Computed values

ωB97X-D3(BJ) gives gaseous Sn(NEtMe)⁺ (singlet, cation of: (ethylmethylamido)tin) a Hirshfeld charge of the tin atom of 0.79 e and a Hirshfeld fragment charge q(NEtMe) of 0.22 e.

ωB97X-D3(BJ) gives gaseous Sn(NH2)2 (name: diamidotin) a Hirshfeld charge of the tin atom of 0.37 e and a net Hirshfeld charge per NH₂ group of -0.19 e.

ωB97X-D3(BJ) gives gaseous SnMe2(iPr)⁻ (singlet, anion of: isopropyldimethyltin) a Hirshfeld charge of the tin atom of -0.04 e, a net charge on each methyl ligand from Hirshfeld population analysis of -0.30 e and a q_Hirshfeld(iPr) of -0.35 e.

ωB97X-D3(BJ) gives gaseous Sn(SMe)4⁺ (doublet, cation of: tetrakis(methanethiolato)tin) a Hirshfeld charge of the tin atom of 0.46 e, a least positive Hirshfeld charge on one methanethiolato ligand of 0.06 e, a most positive Hirshfeld charge on one methanethiolato ligand of 0.21 e, a Hirshfeld spin population on the Sn atom of 0.01, a lowest Hirshfeld spin population on one methanethiolato ligand of 0.00 and a highest Hirshfeld spin population on one methanethiolato ligand of 0.53.